Computed values

the aqueous equilibrium [Mn(C2H3N3)(H2O)5]²⁺ ⇌ [Mn(C2H2N3)(H2O)5]⁺ + H⁺, ligand, in any protonation state: 1,2,4-triazole
functional: r²SCAN-D4/SMD//B3LYP-D4 with no outer waters and a literature proton hydration energy
remark: the same calculation in ωB97M-V/SMD missed its lab check; the method's mean absolute error on like measurements is 4.0 log units
pKa at 25 °C: 6.3

aqueous acid–base equilibrium [PtCl(OH)3(H2O)2] ⇌ H⁺ + [PtCl(OH)4(H2O)]⁻
functional: PBE0-D3(BJ)/SMD//B3LYP-D4 with no outer waters and a literature proton hydration energy
remark: the same calculation in ωB97M-V/SMD missed its lab check; the method's mean absolute error on like measurements is 4.1 log units
pKa at 25 °C: 5.4